{"formula": "single B atom inserted into amorphous TiN", "case": "ensemble average over cells, no zero-point contribution", "xc": "r2SCAN", "remark": "not checked against measurements; the glass itself settled at a site, which makes this unsure; a most stable site has a host atom moved to another place, and a lower one may have been missed; an unconverged hop may be higher; for H in metallic glasses such barriers are mostly above the measured ones; a learned potential made the glass", "activation energy of diffusion [eV]": 2.63}